Simulation summary

According to r²SCAN+rVV10, tetragonal Ba$_{3}$Sn$_{2}$O$_{7}$ (I4/mmm) has an energy of formation of -2.64 eV/atom.
According to DFT (r2SCAN), Li3BiO4 (P2/c) has an energy of formation of -1.67 eV/atom.
According to DFT (r2SCAN), orthorhombic Tb$_{2}$ZrSe$_{5}$ (Pnma) has an energy of formation of -1.94 eV/atom.
According to DFT (r2SCAN), tetragonal ZrNbPt$_{6}$ (P4/mmm) has an energy of formation of -0.82 eV/atom.
At the DFT (r2SCAN) level, NaCl-type thulium nitride shows an energy of formation of -2.13 eV/atom. In experiments on TmN (Fm-3m), the formation enthalpy is -334 kJ/mol (rock salt).
At the r²SCAN+rVV10 level, hexagonal Sc$_{7}$P$_{3}$ (P6$_{3}$mc) shows an energy of formation of -1.08 eV/atom.
According to r²SCAN+rVV10, BaGe2 (Pnma) has an energy of formation of -0.64 eV/atom.
According to DFT (r2SCAN), orthorhombic RbY(TeO$_{3}$)$_{2}$ (Pnma) has an energy of formation of -2.04 eV/atom.
According to DFT (r2SCAN), Hf2CdC (Cmcm) has an energy of formation of -0.65 eV/atom.
At the r²SCAN+rVV10 level, tetragonal Y$_{4}$Se$_{7}$ (P-42m) shows an energy of formation of -1.98 eV/atom.
According to DFT (r2SCAN), Ti4CrGe3 (P-31m) has an energy of formation of -0.62 eV/atom.
According to DFT (r2SCAN), Mn4RhS8 (C2/m) has an energy of formation of -0.80 eV/atom.
According to DFT (r2SCAN), MnFeSi2 (Fm-3m) has an energy of formation of -0.20 eV/atom.
At the DFT (r2SCAN) level, orthorhombic Mg$_{2}$HgS$_{3}$ (Cmc2$_{1}$) shows an energy of formation of -1.17 eV/atom.
At the hybrid DFT (HSE06) level, Zn5SeS4 (I-4) shows an energy of formation of -0.95 eV/atom.
At the HSEsol level, orthorhombic CuAuS (Cmme) shows an energy of formation of -0.15 eV/atom.
At the r²SCAN+rVV10 level, scheelite-type PWO (I4$_{1}$/a) shows an energy of formation of -2.11 eV/atom. Experiment gives it a formation enthalpy of -268.1 kcal/mol (stolzite).
At the DFT (r2SCAN) level, trigonal Zn$_{2}$Mn$_{2}$Nb$_{2}$O$_{9}$ (P-3c1) shows an energy of formation of -2.33 eV/atom.
According to DFT (PBEsol), Ti4ZnBi2 (I4/mcm) has an energy of formation of -0.22 eV/atom.
At the r²SCAN+rVV10 level, sulvanite Cu$_{3}$NbTe$_{4}$ (P-43m) shows an energy of formation of -0.33 eV/atom.
At the r²SCAN+rVV10 level, orthorhombic NaY$_{2}$Te$_{3}$ (Immm) shows an energy of formation of -1.56 eV/atom.
At the DFT (r2SCAN) level, orthorhombic KNdCdTe$_{3}$ (Cmcm) shows an energy of formation of -1.29 eV/atom.
According to DFT (r2SCAN), orthorhombic Zr$_{2}$TiC$_{3}$ (Immm) has an energy of formation of -0.93 eV/atom.
At the hybrid DFT (HSE06) level, orthorhombic Li$_{2}$Ge$_{2}$O$_{5}$ (lithium digermanate) (Ccc2) shows an energy of formation of -1.92 eV/atom.
At the DFT (r2SCAN) level, hexagonal BaPd$_{4}$Ga$_{6}$ (P-6m2) shows an energy of formation of -0.59 eV/atom.
At the r²SCAN+rVV10 level, hexagonal Ca$_{4}$Mg$_{3}$H$_{14}$ (P-62m) shows an energy of formation of -0.52 eV/atom.
According to DFT (r2SCAN), hexagonal Ca$_{3}$PtIn$_{3}$Ge$_{2}$ (P-62m) has an energy of formation of -0.77 eV/atom.
At the DFT (r2SCAN) level, hexagonal FeGe (P6/mmm) shows an energy of formation of 0.01 eV/atom.
According to r²SCAN+rVV10, tetragonal AgCd$_{2}$InSe$_{4}$ (I-42m) has an energy of formation of -0.61 eV/atom.
At the DFT (r2SCAN) level, orthorhombic GdGa (Cmcm) shows an energy of formation of -0.70 eV/atom.
At the DFT (r2SCAN) level, monoclinic PtTe$_{5}$ (P2/m) shows an energy of formation of -0.17 eV/atom.
According to r²SCAN+U, AgMn(PO4)2 (P21/c) has an energy of formation of -1.92 eV/atom.